With PBEsol+DMFT, we obtain for O incorporated on the S sublattice (O_{S}) (3-fold site) in lacunar spinel V₄AlS₈ in F-43m, #216 (dopant: O, 3.12%) (remark: doubtful: the result may owe much to the strain of another method's geometry) a largest lasting moment of a d shell in the paramagnet of 1.364 μB and a largest instantaneous moment of a d shell of 2.128 μB.
With PBEsol+DMFT, we obtain for Zn₂Cr₃GaSe₈ in R-3m, #166 (remark: not the ground state) a largest lasting moment of a d shell in the paramagnet of 3.232 μB and a largest instantaneous moment of a d shell of 3.431 μB.